Computed values

According to LDA, CsRbZrCl6 (F-43m) (remark: doubtful) has a conduction-band effective mass of 1.38 m0.

According to PBEsol, Ag2TaNbO6 (R-3) (+1% uniaxial strain along [0001]) has a conduction-band effective mass of 0.44 m0.

According to GLLB-SC, GaInN₂ (No. 156) (ε_[0001] = +0.5%, uniaxial) has a conduction-band effective mass of 0.10 m0.

According to rev-vdW-DF2, Sc₂Ge₂Te₅ (No. 164) has a conduction-band effective mass of 0.50 m0.

According to r2SCAN, Zr2HfO6 (P-3m1) (at 5 GPa) has a conduction-band effective mass of 0.94 m0.

According to PBEsol, Mg₄CaBaP₄ (No. 10) (+3% equibiaxial strain in (100)) has a conduction-band effective mass of 0.36 m0.

According to GLLB-SC, Al₂YScO₆ (No. 164) (-3% (0001) biaxial strain, out-of-plane dimension fixed) has a conduction-band effective mass of 0.49 m0.

According to rev-vdW-DF2, tantala (No. 59) (-0.75% equibiaxial strain in (100)) has a conduction-band effective mass of 0.42 m0.